Calculated properties

We ran r2SCAN+SOC on conduction-band electrons in rhombohedral ordered Ba0.5Sr0.5SeO3 in R-3 and found that its Seebeck coefficient α for a doping density of 1e+18/cm³ at 900 K is -805 μV K⁻¹, its Seebeck coefficient α for a doping density of 1e+19/cm³ at 900 K is -607 μV K⁻¹, its Seebeck coefficient α for a doping density of 1e+20/cm³ at 900 K is -408 μV K⁻¹ and its Seebeck coefficient α for a doping density of 1e+21/cm³ at 900 K is -207 μV K⁻¹.